First-principles data

Calculations on the reaction O-[C3H9Si]* + ZrCp(NMe2)3 → O-Zr(C5H5)(NMe2)2* + [C3H9Si]NMe2 (ZrCp(NMe2)3 = (cyclopentadienyl)tris(dimethylamido)zirconium) at a full inhibitor layer of (dimethylamino)trimethylsilane (bound by SiMe3(NMe2) + H* → SiC3H9* + C2H7N; 2.5 per nm²) on amorphous HfO2 with 6.7 OH per nm² (1.19 nm² cell) with optB88-vdW//r2SCAN+rVV10 (remark: not checked against measurements; one patch of a glass that a learned potential made) yield a reaction energy from the separated reactants to the separated products of -0.06 eV. With transition-state theory on r2SCAN+rVV10, we obtain for MoCl5 adsorbed on (0001)-oriented 4H-SiC whose topmost Si atoms each carry one chemisorbed H (0.98 nm² surface unit cell, gas-phase pressure of 10 Pa) (remark: not checked against measurements; on the hexagonally stacked one of this polytype's two terraces) a common logarithm of the fraction of sites occupied by the intact molecule at equilibrium at 250 °C, disregarding reactions of -10.0.